First-principles data

* Pr₄O₄(PO₄)Cl [Pmn2₁]: r2SCAN piezoelectric stress coefficient e_33 maximized over crystal orientation 0.71 C m⁻², maximum d_33 over all directions 11.0 pC/N, maximum shear piezoelectric coefficient d 29.0 pC/N, unsigned hydrostatic piezo coefficient d_h 0.5 pC/N, highest longitudinal piezoelectric coefficient g 63.8 mV m/N, maximum piezoelectric coupling k² for the thickness mode 2.2 %
* Fe₂SeS₃ [Pm]: r2SCAN piezoelectric stress coefficient e_33 maximized over crystal orientation 0.19 C m⁻², maximum d_33 over all directions 0.5 pC/N, maximum shear piezoelectric coefficient d 0.7 pC/N, unsigned hydrostatic piezo coefficient d_h 0.7 pC/N, highest longitudinal piezoelectric coefficient g 2.7 mV m/N, maximum piezoelectric coupling k² for the thickness mode 0.0 %
* HgBeTe₂ [Pmc2₁]: r2SCAN+rVV10 and r2SCAN piezoelectric stress coefficient e_33 maximized over crystal orientation 0.10 C m⁻², maximum d_33 over all directions 2.0 pC/N, maximum shear piezoelectric coefficient d 4.5 pC/N, unsigned hydrostatic piezo coefficient d_h 1.1 pC/N, highest longitudinal piezoelectric coefficient g 16.9 mV m/N, maximum piezoelectric coupling k² for the thickness mode 0.1 %
* Cu2ZnSnS4 [I-4]: r2SCAN piezoelectric stress coefficient e_33 maximized over crystal orientation 0.21 C m⁻², maximum d_33 over all directions 2.4 pC/N, maximum shear piezoelectric coefficient d 5.0 pC/N, unsigned hydrostatic piezo coefficient d_h 0.0 pC/N, highest longitudinal piezoelectric coefficient g 23.1 mV m/N, maximum piezoelectric coupling k² for the thickness mode 0.3 %
* Li6AsS5I [Cc]: r2SCAN piezoelectric stress coefficient e_33 maximized over crystal orientation 0.31 C m⁻², maximum d_33 over all directions 9.0 pC/N, maximum shear piezoelectric coefficient d 15.6 pC/N, unsigned hydrostatic piezo coefficient d_h 1.3 pC/N, highest longitudinal piezoelectric coefficient g 121 mV m/N, maximum piezoelectric coupling k² for the thickness mode 2.6 %
* CrTaO₄ [I4₁md]: r2SCAN+U and HSE06 piezoelectric stress coefficient e_33 maximized over crystal orientation 0.41 C m⁻², maximum d_33 over all directions 1.6 pC/N, maximum shear piezoelectric coefficient d 4.0 pC/N, unsigned hydrostatic piezo coefficient d_h 0.1 pC/N, highest longitudinal piezoelectric coefficient g 7.8 mV m/N, maximum piezoelectric coupling k² for the thickness mode 0.2 %
* SrB₅O₇F₃ [Cmc2₁]: r2SCAN piezoelectric stress coefficient e_33 maximized over crystal orientation 0.34 C m⁻², maximum d_33 over all directions 5.6 pC/N, maximum shear piezoelectric coefficient d 4.6 pC/N, unsigned hydrostatic piezo coefficient d_h 7.0 pC/N, highest longitudinal piezoelectric coefficient g 123 mV m/N, maximum e_31,f 0.21 C m⁻²
* CaLaPS [R3m]: r2SCAN+rVV10 and r2SCAN piezoelectric stress coefficient e_33 maximized over crystal orientation 0.10 C m⁻², maximum d_33 over all directions 1.0 pC/N, maximum shear piezoelectric coefficient d 2.3 pC/N, unsigned hydrostatic piezo coefficient d_h 0.7 pC/N, highest longitudinal piezoelectric coefficient g 5.5 mV m/N, maximum piezoelectric coupling k² for the thickness mode 0.0 %